First-principles data

Crystal & Case & Functional & Remark & Result \\
\hline
bare cobalt(0001) & MoCl5 adsorbed on a full inhibitor layer of aniline (bound by aniline → C6H6N* + ½ H2; 2.0 per nm²), less one molecule per cell,, 1.47 nm² cell, gas at 10 Pa & transition-state theory on rev-vdW-DF2//r2SCAN+rVV10 & not checked against measurements; its electronic state is in doubt; with estimated vibrations & log10 of the equilibrium fractional coverage by the intact molecule at 400 °C, ignoring reactions 0.0 \\
amorphous Al2O3 with 7.2 OH/nm² & HfCl4 adsorbed on a full inhibitor layer of (dimethylamino)trimethylsilane (bound by SiMe3(NMe2) + H* → SiC3H9* + C2H7N; 2.7 per nm²), 1.11 nm² cell, gas at 10 Pa & transition-state theory on HSE06-D3(BJ)//r2SCAN+rVV10 & not checked against measurements; one patch of a glass that a learned potential made; the slab has a lower form; with estimated vibrations & log10 of the equilibrium fractional coverage by the intact molecule at 250 °C, ignoring reactions -5.6 \\
bare Mo(110) & Mo(CO)6 adsorbed on a full inhibitor layer of hexanethiol (bound by HexSH → C6H13* + S* + ½ H2; 2.6 per nm²), less one molecule per cell,, 1.54 nm² cell, gas at 10 Pa & transition-state theory on rev-vdW-DF2//r2SCAN+rVV10 & not checked against measurements; the adsorbed molecule has taken so much charge that it has all but reacted; with estimated vibrations & log10 of the equilibrium fractional coverage by the intact molecule at 250 °C, ignoring reactions 0.0 \\
bare W(110) & Mo(CO)6 adsorbed on a full inhibitor layer of 1-hexyne (bound by BuCCH → C6H9* + ½ H2; 5.4 per nm²), less one molecule per cell,, 1.48 nm² cell, gas at 10 Pa & transition-state theory on rev-vdW-DF2//r2SCAN+rVV10 & not checked against measurements; its electronic state is in doubt; with estimated vibrations & log10 of the equilibrium fractional coverage by the intact molecule at 250 °C, ignoring reactions -10.1 \\
methylated amorphous SiO2 (a model of SiOCH), with 2.8 Si-CH3 and 1.4 OH per nm² & tricarbonyl(2,3-dimethylbutadiene)ruthenium adsorbed on a full inhibitor layer of bis(dimethylamino)dimethylsilane (bound by SiMe2(NMe2)2 + H* → SiC4H12N* + C2H7N; 0.7 per nm²), 1.45 nm² cell, gas at 10 Pa & transition-state theory on rev-vdW-DF2//r2SCAN+rVV10 & not checked against measurements; one patch of a glass that a learned potential made; the slab may have a lower form; with estimated vibrations & log10 of the equilibrium fractional coverage by the intact molecule at 250 °C, ignoring reactions -10.2 \\
amorphous HfO2 with 6.7 OH/nm² & (cyclopentadienyl)tris(dimethylamido)hafnium adsorbed on a full inhibitor layer of 1,3-dimethylimidazol-2-ylidene (bound by IMe + H* → C5H9N2*; 0.8 per nm²), 1.19 nm² cell, gas at 10 Pa & transition-state theory on rev-vdW-DF2//r2SCAN+rVV10 & not checked against measurements; it binds more strongly between the inhibitors; one patch of a glass that a learned potential made; with estimated vibrations & log10 of the equilibrium fractional coverage by the intact molecule at 250 °C, ignoring reactions -10.6 \\
amorphous Si3N4, surface groups: 4.3 NH2/nm² + 4.3 NH/nm² & butylamine adsorbed, 1.16 nm² cell, gas at 10 Pa & transition-state theory on HSE06-D3(BJ)//r2SCAN+rVV10 & not checked against measurements; one patch of a glass that a learned potential made; the slab has a lower form & log10 of the equilibrium fractional coverage by the intact molecule at 250 °C, ignoring reactions -6.5 \\
bare ruthenium(0001) & RuO4 adsorbed on a full inhibitor layer of C6H6 (bound by C6H6 → C6H6*; 2.5 per nm²), less one molecule per cell,, 1.57 nm² cell, gas at 10 Pa & transition-state theory on rev-vdW-DF2//r2SCAN+rVV10 & not checked against measurements; with estimated vibrations & log10 of the equilibrium fractional coverage by the intact molecule at 250 °C, ignoring reactions 0.0 \\
bare Pt(111) & HfCl4 adsorbed on a full inhibitor layer of acetylacetone (enol) (bound by Hacac → C5H7O2* + ½ H2; 2.4 per nm²), 1.67 nm² cell, gas at 10 Pa & transition-state theory on rev-vdW-DF2//r2SCAN+rVV10 & not checked against measurements; with estimated vibrations & log10 of the equilibrium fractional coverage by the intact molecule at 250 °C, ignoring reactions -5.8 \\
bare copper(111) & (cyclopentadienyl)tris(dimethylamido)hafnium adsorbed on a full inhibitor layer of butanethiol (bound by BuSH → C4H9S* + ½ H2; 6.1 per nm²), 1.48 nm² cell, gas at 10 Pa & transition-state theory on rev-vdW-DF2//r2SCAN+rVV10 & not checked against measurements; with estimated vibrations & log10 of the equilibrium fractional coverage by the intact molecule at 250 °C, ignoring reactions -11.7 \\
amorphous Ta2O5 with 4.7 OH per nm² & trichloro(cyclopentadienyl)hafnium adsorbed, 1.27 nm² cell, gas at 10 Pa & transition-state theory on HSE06-D3(BJ)//r2SCAN+rVV10 & not checked against measurements; includes a surface proton's move; one patch of a glass that a learned potential made; the slab has a lower form & log10 of the equilibrium fractional coverage by the intact molecule at 250 °C, ignoring reactions 0.0 \\
hydroxylated monoclinic ZrO2(-111) facet bearing 4.5 bridging OH groups per square nanometer & HfCl4 adsorbed on a full inhibitor layer of trimethoxy(propyl)silane (bound by Si(nPr)(OMe)3 + H* → SiC5H13O2* + CH4O; 2.3 per nm²), less one molecule per cell,, 1.33 nm² cell, gas at 10 Pa & transition-state theory on rev-vdW-DF2//r2SCAN+rVV10 & not checked against measurements; with estimated vibrations & log10 of the equilibrium fractional coverage by the intact molecule at 250 °C, ignoring reactions 0.0 \\
pristine TiN(100) & MoO2Cl2 adsorbed on a full inhibitor layer of aniline (bound by aniline → C6H6N* + ½ H2; 4.5 per nm²), 1.78 nm² cell, gas at 10 Pa & transition-state theory on optB88-vdW//r2SCAN+rVV10 & not checked against measurements; it binds more strongly between the inhibitors; its electronic state is in doubt; with estimated vibrations & log10 of the equilibrium fractional coverage by the intact molecule at 400 °C, ignoring reactions -9.7 \\
amorphous TiO2 with 4.1 OH/nm² & tricarbonyl(trimethylenemethane)ruthenium adsorbed on a full inhibitor layer of butylphosphonic acid (bound by BuPO3H2 + OH* → PC4H10O3* + H2O; 3.4 per nm²), less one molecule per cell,, 1.46 nm² cell, gas at 10 Pa & transition-state theory on HSE06-D3(BJ)//r2SCAN+rVV10 & not checked against measurements; a better pose may have been missed; one patch of a glass that a learned potential made; the reference layer relaxed to a lower form; with estimated vibrations & log10 of the equilibrium fractional coverage by the intact molecule at 250 °C, ignoring reactions -9.1 \\
4H-SiC(0001), with one OH on each top Si atom & RuO4 adsorbed, 0.98 nm² cell, gas at 10 Pa & transition-state theory on r2SCAN+rVV10 & not checked against measurements; an electron probably moves on adsorption; on the hexagonally stacked one of this polytype's two terraces & log10 of the equilibrium fractional coverage by the intact molecule at 250 °C, ignoring reactions -8.2 \\
H-passivated Si(100)-2×1 with each dimer atom bonded to one H & tricarbonyl(trimethylenemethane)ruthenium adsorbed on a full inhibitor layer of butylphosphonic acid (bound by BuPO3H2 + H* → PC4H10O3* + H2; 5.1 per nm²), less one molecule per cell,, 1.18 nm² cell, gas at 10 Pa & transition-state theory on HSE06-D3(BJ)//r2SCAN+rVV10 & not checked against measurements; with estimated vibrations & log10 of the equilibrium fractional coverage by the intact molecule at 250 °C, ignoring reactions -9.3 \\
bare C54-TiSi2(001) slab & tetrakis(dimethylamido)hafnium adsorbed on a full inhibitor layer of 3-hexyne (bound by hexyne → C6H9* + H*; 2.6 per nm²), 1.57 nm² cell, gas at 10 Pa & transition-state theory on r2SCAN+rVV10 & not checked against measurements; the slab has a lower form; with estimated vibrations & log10 of the equilibrium fractional coverage by the intact molecule at 250 °C, ignoring reactions -9.6 \\
Cu2O(100) with 5.6×10¹⁴ cm⁻² bridging OH (copper native oxide model) & bis(ethylcyclopentadienyl)ruthenium adsorbed on a full inhibitor layer of (dimethylamino)trimethylsilane (bound by SiMe3(NMe2) + H* → SiC3H9* + C2H7N; 2.8 per nm²), 1.43 nm² cell, gas at 10 Pa & transition-state theory on r2SCAN+rVV10 & not checked against measurements; with estimated vibrations & log10 of the equilibrium fractional coverage by the intact molecule at 250 °C, ignoring reactions -8.6 \\